Relaxed structures from a DFT study of a free-standing (-111) film of 6 cation layers cut from monoclinic (P21/c) ZrO2; with 2 H2O taken up on each face, doped with 2 La for Zr and 1 O vacancy per 44 Å² cell

They can include metastable forms, forms that only their symmetry keeps from distorting, and reference structures, such as a clean host or a free molecule. Many lattices were held, and may come from another functional. Learned potentials proposed many of the starting structures, and made any amorphous part.

A film (8 H, 2 La, 51 O and 22 Zr atoms), relaxed in r2SCAN+rVV10:
83
Lattice="6.7597 0 0 3.2553 6.5656 0 0 0 35.4" pbc="T T F"
H 1.565 0.822 7.004
H 5.031 0.194 7.152
O 4.833 1.138 7.242
H 3.825 1.195 7.203
O 2.227 1.255 7.55
H 1.729 3.452 7.787
O 8.538 4.319 8.224
O 5.577 3.608 8.795
O 0.168 0.058 8.944
Zr 3.65 4.501 9.338
Zr 5.417 1.564 9.439
O 3.445 2.457 9.498
Zr 2.077 0.892 9.615
O 7.288 6.508 9.579
Zr 7.08 4.513 9.913
O 7.38 2.315 10.224
O 5.16 5.457 10.498
O 2.317 4.643 10.825
O 5.207 1.828 11.479
O 2.361 1.137 11.876
O 6.897 4.266 12.052
Zr 7.147 2.039 12.382
O 0.186 0.005 12.59
Zr 5.394 5.689 12.676
Zr 8.881 5.006 12.843
O 4.09 4.096 12.909
Zr 3.887 2.068 13.065
O 7.375 6.417 13.418
O 1.893 2.998 13.607
O 5.842 2.202 13.973
O 5.19 6.075 14.683
O 9.137 5.277 15.049
O 3.652 1.845 15.225
Zr 7.151 6.198 15.569
O 6.946 4.157 15.693
Zr 2.146 3.256 15.83
Zr 5.635 2.594 15.981
O 7.597 1.692 16.123
Zr 3.879 6.219 16.261
O 4.13 4.004 16.578
O 5.402 0.58 16.777
O 5.849 6.323 17.157
O 1.935 3.692 17.829
O 5.887 2.874 18.212
O 3.652 6.003 18.412
Zr 3.901 3.792 18.738
O 3.695 1.747 18.854
Zr 5.648 0.863 19
Zr 2.394 0.173 19.147
O 7.611 5.856 19.293
Zr 7.392 3.824 19.422
O 0.885 1.604 19.72
O 5.412 4.737 19.94
O 2.596 3.894 20.321
O 5.46 1.278 21.02
O 2.643 0.475 21.359
O 7.158 3.597 21.594
Zr 0.687 1.366 21.821
O 3.697 5.916 22.01
Zr 5.656 5.033 22.206
Zr 2.384 4.353 22.333
O 4.364 3.444 22.506
Zr 4.126 1.412 22.621
O 7.669 5.807 22.86
O 2.139 2.292 23.072
O 6.202 1.54 23.563
H 6.47 2.426 23.919
O 5.479 5.502 24.173
O 2.509 4.561 24.462
O 3.828 1.166 24.723
Zr 7.44 5.514 25.028
O 7.077 3.466 25.135
Zr 2.253 2.494 25.266
La 4.046 5.501 26.039
La 5.621 2.025 26.325
O 1.18 1.242 26.351
O 8.671 6.331 26.451
O 3.566 3.201 26.601
O 6.298 5.326 26.977
H 6.693 6.029 27.503
H 6.729 4.04 27.97
H 7.688 2.85 28.313
O 6.772 3.14 28.396

A film (8 H, 2 La, 51 O and 22 Zr atoms), relaxed in r2SCAN+rVV10:
83
Lattice="6.7597 0 0 3.2553 6.5656 0 0 0 36.1" pbc="T T F"
H 1.563 0.786 6.988
H 5.028 0.165 7.138
O 4.827 1.107 7.229
H 3.819 1.163 7.19
O 2.224 1.22 7.535
H 1.72 3.427 7.771
O 8.53 4.293 8.209
O 5.571 3.582 8.778
O 0.162 0.03 8.929
Zr 3.643 4.474 9.322
Zr 5.412 1.537 9.422
O 3.439 2.429 9.479
Zr 2.071 0.863 9.601
O 7.283 6.48 9.569
Zr 7.074 4.485 9.898
O 7.374 2.287 10.208
O 5.153 5.428 10.483
O 2.312 4.612 10.81
O 5.201 1.806 11.463
O 2.354 1.111 11.861
O 6.891 4.241 12.037
Zr 7.14 2.013 12.368
O 3.435 6.545 12.571
Zr 5.388 5.663 12.66
Zr 8.874 4.981 12.827
O 4.084 4.072 12.896
Zr 3.879 2.043 13.048
O 7.369 6.392 13.401
O 1.886 2.973 13.591
O 5.836 2.175 13.958
O 5.184 6.054 14.667
O 9.131 5.254 15.032
O 3.645 1.822 15.21
Zr 7.146 6.175 15.553
O 6.939 4.134 15.676
Zr 2.139 3.233 15.815
Zr 5.628 2.572 15.966
O 0.831 1.669 16.109
Zr 3.873 6.195 16.245
O 4.123 3.981 16.563
O 5.396 0.558 16.761
O 5.844 6.298 17.142
O 1.929 3.671 17.814
O 5.881 2.852 18.197
O 3.647 5.982 18.396
Zr 3.896 3.77 18.723
O 3.69 1.725 18.837
Zr 5.644 0.841 18.985
Zr 2.389 0.152 19.131
O 7.606 5.835 19.28
Zr 7.386 3.802 19.408
O 0.88 1.583 19.704
O 5.407 4.716 19.927
O 2.592 3.871 20.307
O 5.455 1.259 21.003
O 2.639 0.455 21.343
O 7.154 3.577 21.579
Zr 0.684 1.348 21.806
O 3.692 5.897 21.992
Zr 5.651 5.013 22.19
Zr 2.379 4.335 22.319
O 4.361 3.427 22.493
Zr 4.124 1.393 22.606
O 7.661 5.787 22.846
O 2.138 2.273 23.058
O 6.197 1.516 23.542
H 6.475 2.4 23.901
O 5.473 5.489 24.16
O 2.505 4.553 24.446
O 3.828 1.148 24.712
Zr 7.431 5.487 25.01
O 7.075 3.441 25.084
Zr 2.255 2.481 25.256
La 4.043 5.495 26.022
O 1.157 1.232 26.318
La 5.624 2.005 26.291
O 8.647 6.3 26.453
O 3.58 3.199 26.567
O 6.286 5.272 26.989
H 6.889 5.854 27.468
H 6.158 4.06 28.12
O 5.995 3.198 28.606
H 5.19 3.342 29.112

A film (8 H, 2 La, 51 O and 22 Zr atoms), relaxed in r2SCAN+rVV10:
83
Lattice="6.7597 0 0 3.2553 6.5656 0 0 0 35.3" pbc="T T F"
H 1.569 0.838 6.983
H 5.037 0.216 7.132
H 3.829 1.214 7.183
O 4.837 1.158 7.223
O 2.231 1.271 7.53
H 1.73 3.474 7.766
O 8.541 4.341 8.203
O 5.58 3.629 8.776
O 0.17 0.078 8.926
Zr 3.653 4.522 9.317
Zr 5.42 1.584 9.421
O 3.448 2.478 9.476
Zr 2.08 0.912 9.596
O 7.291 6.528 9.562
Zr 7.084 4.534 9.893
O 7.383 2.335 10.205
O 5.163 5.477 10.478
O 2.321 4.663 10.804
O 5.21 1.849 11.46
O 2.364 1.158 11.857
O 6.901 4.287 12.033
Zr 7.15 2.06 12.364
O 0.19 0.026 12.57
Zr 5.397 5.711 12.655
Zr 8.884 5.025 12.822
O 4.092 4.117 12.888
Zr 3.89 2.088 13.046
O 7.378 6.436 13.398
O 1.896 3.018 13.589
O 5.845 2.223 13.955
O 5.193 6.093 14.665
O 9.14 5.296 15.03
O 3.654 1.863 15.207
Zr 7.154 6.217 15.55
O 6.949 4.175 15.677
Zr 2.148 3.275 15.815
Zr 5.638 2.612 15.964
O 7.6 1.71 16.105
Zr 3.881 6.236 16.243
O 4.131 4.021 16.562
O 5.404 0.599 16.76
O 5.852 6.339 17.141
O 1.935 3.713 17.813
O 5.889 2.892 18.195
O 3.653 6.021 18.394
Zr 3.904 3.809 18.724
O 3.697 1.763 18.84
Zr 5.651 0.883 18.984
Zr 2.394 0.185 19.13
O 7.615 5.877 19.287
Zr 7.391 3.845 19.406
O 0.89 1.622 19.697
O 5.415 4.755 19.925
O 2.599 3.906 20.307
O 5.471 1.315 21.004
O 2.631 0.501 21.347
O 7.153 3.601 21.576
Zr 7.46 1.42 21.798
O 3.709 5.933 21.992
Zr 5.649 5.039 22.229
Zr 2.383 4.373 22.318
O 4.387 3.44 22.508
Zr 4.106 1.417 22.583
O 7.651 5.812 22.828
O 2.137 2.339 23.049
O 6.221 1.312 23.588
H 6.316 0.352 23.705
O 5.476 5.505 24.192
O 2.568 4.675 24.417
O 3.825 1.198 24.664
Zr 7.454 5.562 25.037
Zr 2.262 2.549 25.245
O 7.181 3.566 25.206
La 5.66 2.098 26.141
La 4.069 5.529 26.118
O 1.205 1.272 26.296
O 8.706 6.402 26.417
O 3.59 3.231 26.567
O 6.334 5.438 26.997
H 6.772 6.125 27.511
H 6.692 4.079 27.936
H 7.609 2.855 28.266
O 6.694 3.159 28.317

A film (8 H, 2 La, 51 O and 22 Zr atoms), relaxed in r2SCAN+rVV10:
83
Lattice="6.7597 0 0 3.2553 6.5656 0 0 0 35.3" pbc="T T F"
H 1.554 0.878 7.024
H 5.019 0.251 7.176
H 3.812 1.252 7.225
O 4.82 1.195 7.265
O 2.215 1.31 7.572
H 8.474 3.515 7.81
O 8.524 4.381 8.248
O 5.564 3.667 8.82
O 0.155 0.116 8.97
Zr 3.636 4.561 9.363
Zr 5.403 1.624 9.462
O 3.431 2.516 9.52
O 4.019 0.001 9.605
Zr 2.063 0.949 9.638
Zr 7.068 4.572 9.939
O 7.367 2.374 10.248
O 5.147 5.514 10.523
O 9.064 4.702 10.85
O 5.195 1.885 11.501
O 2.348 1.194 11.899
O 6.885 4.324 12.077
Zr 7.135 2.096 12.405
O 0.175 0.063 12.617
Zr 5.383 5.745 12.701
O 4.077 4.154 12.934
Zr 8.868 5.066 12.869
Zr 3.874 2.123 13.086
O 7.361 6.474 13.445
O 1.881 3.055 13.629
O 5.828 2.259 13.993
O 5.179 6.13 14.711
O 9.123 5.334 15.074
O 3.639 1.899 15.248
Zr 7.133 6.253 15.604
O 6.93 4.213 15.716
Zr 2.132 3.312 15.846
Zr 5.622 2.647 15.999
O 7.582 1.747 16.137
Zr 3.869 6.276 16.287
O 4.118 4.058 16.594
O 5.389 0.634 16.804
O 5.834 6.382 17.199
O 1.92 3.742 17.842
O 5.87 2.922 18.225
O 3.635 6.053 18.434
Zr 3.894 3.84 18.74
O 3.679 1.799 18.882
Zr 5.638 0.904 19.018
Zr 2.364 0.242 19.206
O 7.593 5.908 19.348
Zr 7.37 3.86 19.433
O 0.852 1.653 19.77
O 5.391 4.784 19.964
O 2.582 3.949 20.316
O 5.429 1.339 21.033
O 2.614 0.529 21.433
O 7.139 3.657 21.594
Zr 7.35 1.438 21.961
O 3.694 5.956 22.024
Zr 5.646 5.074 22.208
Zr 2.376 4.414 22.285
O 4.331 3.498 22.496
Zr 4.161 1.464 22.629
O 7.634 5.828 22.891
O 2.118 2.403 23.114
O 6.12 1.518 23.596
O 5.502 5.371 24.253
O 2.563 4.666 24.445
O 3.718 1.18 24.746
Zr 7.468 5.613 25.022
Zr 2.31 2.708 25.198
O 7.279 3.64 25.517
La 5.643 2.093 25.985
La 4.087 5.529 26.058
O 8.754 6.415 26.436
O 3.694 3.293 26.507
O 1.35 1.398 26.612
H 2.078 0.954 27.087
O 6.278 5.785 27.057
H 7.076 6.13 27.482
H 6.388 4.217 27.935
H 7.294 3.012 28.252
O 6.37 3.29 28.276

A film (8 H, 2 La, 51 O and 22 Zr atoms), relaxed in r2SCAN+rVV10:
83
Lattice="6.7597 0 0 3.2553 6.5656 0 0 0 35.9" pbc="T T F"
H 1.504 0.889 7.01
H 4.965 0.237 7.146
H 3.769 1.247 7.209
O 4.775 1.181 7.246
O 2.165 1.317 7.561
H 8.446 3.456 7.808
O 8.489 4.329 8.237
O 5.523 3.627 8.808
O 0.118 0.081 8.95
Zr 5.365 1.584 9.448
Zr 3.596 4.523 9.352
O 3.394 2.481 9.527
Zr 2.025 0.913 9.623
O 7.229 6.528 9.565
Zr 7.028 4.536 9.921
O 7.327 2.335 10.238
O 5.107 5.48 10.507
O 9.018 4.684 10.834
O 5.157 1.82 11.489
O 2.308 1.147 11.886
O 6.844 4.283 12.06
Zr 7.094 2.052 12.389
O 0.137 0.023 12.631
Zr 5.342 5.702 12.689
O 4.03 4.106 12.891
Zr 8.827 5.019 12.857
Zr 3.834 2.081 13.072
O 7.321 6.426 13.44
O 1.838 3.01 13.615
O 5.782 2.247 13.974
O 5.143 6.037 14.705
O 9.083 5.27 15.068
O 3.6 1.847 15.231
Zr 7.092 6.196 15.595
Zr 2.093 3.252 15.842
O 6.897 4.162 15.759
Zr 5.584 2.587 15.988
O 7.533 1.683 16.081
Zr 3.831 6.218 16.28
O 4.081 3.995 16.602
O 5.348 0.579 16.792
O 5.784 6.38 17.18
O 1.897 3.596 17.852
O 5.832 2.839 18.232
O 3.602 5.977 18.423
Zr 3.853 3.761 18.747
Zr 5.603 0.824 19.017
O 3.651 1.734 18.973
Zr 2.332 0.154 19.202
O 7.535 5.814 19.245
Zr 7.342 3.783 19.439
O 0.824 1.564 19.783
O 5.355 4.702 19.983
O 2.535 3.982 20.316
O 5.42 1.091 21.042
O 2.57 0.393 21.437
O 7.114 3.531 21.582
Zr 7.332 1.319 21.955
Zr 5.613 4.924 22.22
O 3.703 5.846 22.244
Zr 2.345 4.285 22.326
O 4.271 3.352 22.368
Zr 4.122 1.332 22.63
O 7.565 5.691 22.912
O 2.089 2.288 23.151
O 6.056 1.532 23.528
O 5.583 4.815 24.349
O 2.488 4.556 24.494
O 3.753 0.992 24.729
Zr 7.409 5.451 25.046
Zr 2.28 2.499 25.289
La 5.725 2.054 25.836
O 1.118 1.056 25.975
O 7.438 3.648 26.016
La 4.088 5.35 26.131
O 3.697 3.064 26.565
O 8.719 6.312 26.677
O 6.273 5.823 27.05
H 2.817 0.197 27.171
H 7.985 6.136 27.303
H 6.988 3.473 27.814
O 6.422 2.893 28.365
H 5.883 3.489 28.89

A film (8 H, 2 La, 51 O and 22 Zr atoms), relaxed in r2SCAN+rVV10:
83
Lattice="6.7597 0 0 3.2553 6.5656 0 0 0 35.3" pbc="T T F"
H 1.512 0.993 7.003
H 4.964 0.305 7.115
H 3.781 1.327 7.193
O 4.786 1.25 7.222
O 2.175 1.417 7.555
H 8.477 3.477 7.8
O 8.512 4.358 8.219
O 5.542 3.665 8.788
O 0.142 0.131 8.922
Zr 3.616 4.568 9.33
Zr 5.386 1.626 9.43
O 3.985 0.007 9.517
O 3.418 2.531 9.543
Zr 2.046 0.96 9.61
Zr 7.047 4.582 9.896
O 7.347 2.38 10.23
O 5.126 5.526 10.485
O 9.03 4.767 10.803
O 5.185 1.817 11.475
O 2.328 1.175 11.875
O 6.866 4.326 12.034
Zr 7.112 2.09 12.378
O 0.166 0.069 12.668
Zr 5.365 5.734 12.677
O 4.039 4.139 12.817
Zr 8.85 5.059 12.829
Zr 3.861 2.12 13.05
O 7.346 6.458 13.438
O 1.861 3.054 13.587
O 5.793 2.352 13.947
O 5.183 5.974 14.705
O 9.102 5.28 15.055
O 3.633 1.865 15.201
Zr 7.119 6.211 15.587
Zr 2.122 3.259 15.804
O 7.532 1.68 15.939
O 6.935 4.191 15.876
Zr 5.609 2.59 15.988
Zr 3.853 6.239 16.265
O 4.103 4.008 16.6
O 5.371 0.586 16.806
O 5.8 6.546 17.152
O 1.959 3.372 17.826
O 5.83 2.771 18.225
O 3.636 5.978 18.394
Zr 3.863 3.726 18.746
Zr 5.665 0.77 19.102
Zr 2.346 0.184 19.178
O 7.533 5.795 19.154
O 3.783 1.72 19.334
Zr 7.381 3.745 19.372
O 0.813 1.599 19.806
O 5.377 4.732 19.911
O 2.513 4.013 20.195
O 5.775 0.44 21.249
O 2.359 0.308 21.372
O 7.044 3.504 21.521
Zr 7.444 1.442 22.113
Zr 5.615 4.922 22.096
O 4.27 3.586 22.256
La 9.024 4.693 22.389
La 4.063 1.386 22.731
O 2.051 2.404 23.348
O 4.189 6.079 23.341
O 6.948 5.532 23.568
O 6.143 1.781 23.7
O 2.378 4.698 24.772
O 3.899 1.163 25.218
Zr 4.037 5.762 25.398
Zr 2.465 2.73 25.538
O 4.523 3.673 25.503
Zr 7.487 5.659 25.58
O 1.143 1.192 25.701
Zr 5.921 2.088 25.709
O 7.272 3.628 26.052
O 9.121 6.543 26.424
O 5.722 5.687 26.791
H 5.703 4.788 27.152
O 2.867 2.946 27.582
O 5.249 2.275 27.897
H 4.242 2.549 27.9
H 2.173 2.762 28.219
H 5.303 1.4 28.297

A film (8 H, 2 La, 51 O and 22 Zr atoms), relaxed in r2SCAN+rVV10:
83
Lattice="6.7597 0 0 3.2553 6.5656 0 0 0 35.2" pbc="T T F"
H 1.528 0.97 6.981
H 4.979 0.286 7.095
O 4.801 1.232 7.201
H 3.795 1.307 7.172
O 2.19 1.395 7.534
H 1.73 3.46 7.784
O 8.525 4.34 8.204
O 5.555 3.648 8.772
O 0.155 0.112 8.904
Zr 3.629 4.552 9.315
Zr 5.398 1.609 9.41
O 3.431 2.513 9.522
O 7.254 6.554 9.498
Zr 2.058 0.941 9.589
Zr 7.061 4.564 9.881
O 7.361 2.362 10.21
O 5.14 5.508 10.468
O 9.044 4.748 10.788
O 5.2 1.8 11.456
O 2.343 1.158 11.856
O 6.881 4.308 12.018
Zr 7.128 2.074 12.358
O 0.182 0.051 12.652
Zr 5.38 5.717 12.662
O 4.055 4.122 12.802
Zr 8.867 5.041 12.815
Zr 3.878 2.101 13.031
O 7.361 6.44 13.42
O 1.878 3.035 13.571
O 5.81 2.333 13.929
O 5.199 5.958 14.69
O 9.119 5.263 15.04
O 3.65 1.849 15.184
Zr 7.135 6.195 15.57
Zr 2.139 3.243 15.788
O 7.549 1.664 15.925
O 6.952 4.174 15.858
Zr 5.626 2.574 15.97
Zr 3.869 6.223 16.252
O 4.121 3.992 16.586
O 5.388 0.57 16.79
O 5.818 6.527 17.137
O 1.976 3.357 17.811
O 5.85 2.754 18.209
O 3.654 5.964 18.381
Zr 3.881 3.71 18.731
Zr 5.683 0.756 19.086
O 7.553 5.779 19.138
Zr 2.367 0.168 19.164
O 3.8 1.704 19.313
Zr 7.398 3.73 19.357
O 0.834 1.583 19.796
O 5.397 4.716 19.895
O 2.529 4 20.177
O 5.792 0.429 21.237
O 2.391 0.29 21.36
O 7.065 3.492 21.508
Zr 0.709 1.427 22.094
Zr 5.632 4.902 22.085
O 4.282 3.568 22.218
La 9.038 4.676 22.37
La 4.095 1.369 22.733
O 2.08 2.381 23.335
O 4.19 6.065 23.305
O 6.946 5.513 23.583
O 6.176 1.794 23.685
O 2.392 4.673 24.749
O 3.945 1.162 25.224
O 4.573 3.69 25.421
Zr 4.059 5.727 25.353
Zr 2.499 2.712 25.514
Zr 7.505 5.62 25.591
O 1.164 1.173 25.672
Zr 5.957 2.065 25.705
O 7.321 3.609 26.07
O 9.145 6.524 26.388
O 5.735 5.76 26.808
H 2.409 0.098 27.155
O 2.903 2.685 27.559
H 4.406 2.605 27.931
O 5.423 2.578 27.886
H 5.683 3.51 27.91
H 2.207 2.72 28.219

A film (8 H, 2 La, 51 O and 22 Zr atoms), relaxed in r2SCAN+rVV10:
83
Lattice="6.7597 0 0 3.2553 6.5656 0 0 0 35.2" pbc="T T F"
H 1.575 0.968 6.976
H 5.026 0.279 7.087
O 4.849 1.225 7.196
H 3.844 1.302 7.167
O 2.238 1.392 7.529
H 1.782 3.448 7.777
O 8.575 4.329 8.194
O 5.605 3.639 8.763
O 0.205 0.103 8.896
Zr 3.678 4.543 9.305
Zr 5.45 1.599 9.403
O 3.481 2.504 9.516
O 7.304 6.545 9.491
Zr 2.11 0.932 9.584
Zr 7.11 4.555 9.871
O 7.41 2.353 10.202
O 5.19 5.499 10.46
O 9.094 4.737 10.779
O 5.249 1.792 11.448
O 2.391 1.15 11.847
O 6.929 4.298 12.009
Zr 7.176 2.063 12.348
O 0.229 0.041 12.636
Zr 5.428 5.708 12.652
O 4.103 4.112 12.8
Zr 8.912 5.033 12.805
Zr 3.924 2.09 13.022
O 7.407 6.429 13.411
O 1.925 3.025 13.561
O 5.859 2.317 13.919
O 5.243 5.962 14.677
O 9.161 5.259 15.029
O 3.694 1.833 15.172
Zr 7.174 6.186 15.567
Zr 2.19 3.235 15.769
O 7 4.162 15.829
O 0.843 1.659 15.927
Zr 5.68 2.566 15.95
Zr 3.911 6.214 16.242
O 4.177 3.98 16.545
O 5.436 0.571 16.777
O 5.842 6.488 17.133
O 2.038 3.38 17.793
O 5.905 2.783 18.216
O 3.683 5.914 18.366
Zr 3.965 3.7 18.687
O 7.578 5.713 19.038
Zr 5.675 0.73 19.059
O 3.798 1.666 19.134
Zr 2.396 0.131 19.167
Zr 7.497 3.712 19.338
O 0.832 1.509 19.74
O 5.398 4.704 19.991
O 2.667 3.939 20.188
O 5.482 0.443 21.196
O 2.647 0.282 21.416
O 7.324 3.676 21.485
Zr 5.807 4.827 22.113
La 7.416 1.446 22.194
O 4.741 3.114 22.331
La 2.541 4.637 22.353
Zr 4.113 1.179 22.733
O 7.262 5.646 23.337
O 2.459 2.34 23.354
O 4.52 5.709 23.561
O 5.858 0.979 23.852
O 2.426 4.594 24.718
O 6.899 3.422 24.996
O 3.729 0.983 25.19
Zr 2.352 2.591 25.417
Zr 7.469 5.455 25.461
Zr 3.976 5.651 25.531
Zr 5.698 1.907 25.68
O 1.038 1.101 25.843
O 4.22 3.413 26.036
O 8.992 6.407 26.483
O 5.748 5.442 26.741
O 8.255 3.803 27.122
H 5.635 4.561 27.13
H 7.144 2.963 27.707
H 2.092 4.216 27.753
O 6.291 2.402 27.854
H 6.583 1.561 28.224

A film (8 H, 2 La, 51 O and 22 Zr atoms), relaxed in r2SCAN+rVV10:
83
Lattice="6.7597 0 0 3.2553 6.5656 0 0 0 34.9" pbc="T T F"
H 1.556 0.952 7.01
H 5.009 0.271 7.122
O 4.831 1.216 7.232
H 3.825 1.292 7.202
O 2.219 1.376 7.564
H 1.761 3.443 7.814
O 8.556 4.322 8.234
O 5.585 3.63 8.804
O 0.185 0.093 8.936
Zr 3.659 4.532 9.347
Zr 5.43 1.59 9.441
O 7.284 6.536 9.529
Zr 2.089 0.922 9.62
O 3.46 2.494 9.552
Zr 7.091 4.547 9.911
O 7.391 2.343 10.24
O 5.17 5.49 10.499
O 9.073 4.728 10.82
O 5.228 1.782 11.486
O 2.371 1.14 11.885
O 6.908 4.288 12.048
Zr 7.157 2.053 12.385
O 0.208 0.031 12.677
Zr 5.406 5.698 12.691
O 4.082 4.102 12.838
Zr 8.891 5.022 12.847
Zr 3.903 2.081 13.063
O 7.386 6.419 13.451
O 1.905 3.015 13.601
O 5.838 2.308 13.957
O 5.223 5.947 14.717
O 9.141 5.247 15.071
O 3.674 1.823 15.213
Zr 7.154 6.174 15.606
Zr 2.168 3.223 15.816
O 6.979 4.152 15.87
O 0.821 1.646 15.966
Zr 5.658 2.556 15.989
Zr 3.895 6.2 16.281
O 4.155 3.967 16.592
O 5.417 0.558 16.818
O 5.825 6.483 17.17
O 2.014 3.364 17.84
O 5.886 2.766 18.252
O 3.669 5.903 18.407
Zr 3.943 3.686 18.736
Zr 5.665 0.72 19.081
O 7.562 5.704 19.075
Zr 2.378 0.115 19.206
O 3.784 1.655 19.196
Zr 7.472 3.7 19.394
O 0.811 1.499 19.795
O 5.393 4.687 20.022
O 2.635 3.934 20.229
O 5.483 0.418 21.226
O 2.618 0.254 21.436
O 7.294 3.655 21.559
Zr 5.782 4.829 22.171
La 7.408 1.418 22.272
O 4.667 3.139 22.294
La 2.512 4.603 22.409
Zr 4.122 1.182 22.669
O 2.476 2.248 23.433
O 7.211 5.689 23.415
O 4.459 5.703 23.59
O 5.757 1.041 23.891
O 2.396 4.535 24.735
O 6.852 3.408 25.04
O 3.71 0.945 25.519
Zr 2.343 2.54 25.494
Zr 7.451 5.388 25.533
Zr 3.949 5.561 25.594
Zr 5.681 1.862 25.787
O 0.994 1.069 25.922
O 4.209 3.424 26.054
O 9.009 6.313 26.515
O 5.718 5.47 26.857
O 8.281 3.761 27.163
H 5.77 6.373 27.202
H 7.034 3.053 27.779
H 2.114 4.197 27.783
O 6.112 2.643 27.889
H 5.536 3.424 27.89

A film (8 H, 2 La, 51 O and 22 Zr atoms), relaxed in r2SCAN+rVV10:
83
Lattice="6.7597 0 0 3.2553 6.5656 0 0 0 35" pbc="T T F"
H 1.617 0.751 7.021
H 5.084 0.143 7.177
H 3.872 1.137 7.223
O 4.88 1.085 7.264
O 2.278 1.185 7.567
H 1.768 3.422 7.806
O 8.58 4.287 8.247
O 5.621 3.57 8.819
O 0.211 0.014 8.97
Zr 3.693 4.46 9.364
Zr 5.462 1.523 9.457
O 3.488 2.414 9.507
Zr 2.122 0.847 9.635
O 7.336 6.467 9.615
Zr 7.124 4.472 9.94
O 7.424 2.273 10.241
O 5.204 5.414 10.524
O 2.363 4.589 10.854
O 5.25 1.8 11.496
O 2.402 1.101 11.897
O 6.939 4.224 12.078
Zr 7.191 1.999 12.399
O 3.483 6.529 12.593
Zr 5.435 5.65 12.704
Zr 8.92 4.976 12.87
O 4.135 4.059 12.957
Zr 3.933 2.022 13.081
O 7.409 6.377 13.437
O 1.936 2.96 13.631
O 5.889 2.136 13.991
O 5.224 6.067 14.709
O 9.167 5.258 15.069
O 3.692 1.8 15.242
Zr 7.174 6.162 15.611
O 6.978 4.114 15.677
Zr 2.185 3.222 15.818
Zr 5.667 2.559 15.994
O 0.885 1.666 16.172
Zr 3.916 6.185 16.294
O 4.155 3.972 16.562
O 5.436 0.544 16.82
O 5.887 6.241 17.209
O 1.967 3.749 17.825
O 5.9 2.848 18.182
O 3.661 5.982 18.436
Zr 3.93 3.755 18.733
O 3.689 1.702 18.757
Zr 5.662 0.843 19.02
Zr 2.368 0.195 19.21
Zr 7.417 3.776 19.349
O 7.687 5.857 19.487
O 0.831 1.609 19.714
O 5.459 4.707 19.813
O 2.766 3.794 20.427
O 5.221 1.619 21.048
O 2.604 0.449 21.393
O 7.256 3.708 21.469
O 3.43 5.898 21.889
La 7.355 1.485 22.245
La 5.396 4.689 22.225
Zr 8.885 4.55 22.288
Zr 3.999 1.293 22.566
O 2.577 2.716 23.121
O 7.557 5.91 23.117
O 5.537 2.515 23.548
O 5.356 5.614 24.346
O 2.51 4.806 24.566
O 3.767 1.273 24.918
O 0.82 1.274 25.051
Zr 7.321 5.745 25.263
Zr 2.348 2.797 25.364
Zr 5.669 2.175 25.589
O 7.172 3.746 25.598
Zr 3.994 5.773 25.734
O 4.166 3.626 26.157
O 5.638 0.136 26.303
O 5.805 5.993 26.908
H 2.558 0.333 27.29
O 2.104 2.156 27.381
H 7.278 2.385 27.811
O 6.28 2.513 27.812
H 6.153 3.466 27.921
H 2.761 2.527 27.979

A film (8 H, 2 La, 51 O and 22 Zr atoms), relaxed in r2SCAN+rVV10:
83
Lattice="6.7597 0 0 3.2553 6.5656 0 0 0 35.1" pbc="T T F"
H 1.716 0.614 7.017
H 5.199 0.101 7.218
H 3.951 1.054 7.222
O 4.963 1.039 7.272
O 2.378 1.054 7.556
H 1.796 3.517 7.752
O 8.633 4.359 8.227
O 5.681 3.61 8.803
O 0.266 0.037 8.981
Zr 3.756 4.489 9.348
Zr 5.516 1.554 9.446
O 3.54 2.434 9.437
Zr 2.179 0.872 9.634
O 7.408 6.499 9.669
Zr 7.181 4.5 9.932
O 7.48 2.305 10.218
O 5.261 5.437 10.534
O 2.436 4.573 10.84
O 5.297 1.879 11.483
O 2.458 1.148 11.886
O 6.995 4.264 12.066
Zr 7.242 2.042 12.391
O 3.547 6.562 12.564
Zr 5.5 5.697 12.7
Zr 8.962 5.021 12.84
O 4.211 4.114 13.016
Zr 3.993 2.058 13.086
O 7.45 6.425 13.414
O 1.989 3.001 13.611
O 5.961 2.126 13.988
O 5.309 6.248 14.758
O 9.185 5.306 14.968
O 3.73 1.874 15.258
O 6.993 4.165 15.591
Zr 7.241 6.19 15.665
Zr 2.234 3.292 15.79
Zr 5.678 2.651 15.991
Zr 3.863 6.246 16.153
O 0.998 1.792 16.4
O 4.244 4.131 16.454
O 5.552 0.622 16.558
O 8.833 4.28 17.604
O 6.524 6.247 17.645
O 5.515 2.769 18.142
O 3.877 6.124 18.202
Zr 3.863 3.982 18.714
La 5.358 0.53 19.028
O 3.139 2.121 19.114
La 7.336 3.673 19.247
Zr 2.143 0.36 19.326
O 7.361 1.464 19.968
O 5.37 4.894 19.97
O 2.469 4.75 20.244
O 5.272 1.155 21.239
O 2.558 0.44 21.427
O 7.124 3.631 21.683
Zr 7.189 1.428 22.115
O 4.155 3.481 22.214
Zr 5.57 5.013 22.227
Zr 2.281 4.412 22.347
O 3.643 6.004 22.437
Zr 3.986 1.449 22.741
O 7.521 5.795 23.06
O 2.062 2.348 23.196
O 5.878 1.861 23.648
O 5.388 5.183 24.268
O 2.482 4.529 24.563
O 3.768 1.111 24.887
Zr 7.334 5.473 25.186
O 0.927 0.962 25.446
Zr 2.301 2.543 25.471
Zr 5.718 1.881 25.696
O 7.158 3.494 25.664
Zr 4.006 5.493 25.702
O 4.192 3.371 26.182
O 8.851 6.395 26.287
O 5.84 5.736 26.83
H 2.6 0.063 27.233
O 2.181 1.978 27.513
H 7.357 2.091 27.901
O 6.349 2.19 27.899
H 6.201 3.136 28.035
H 2.836 2.392 28.083
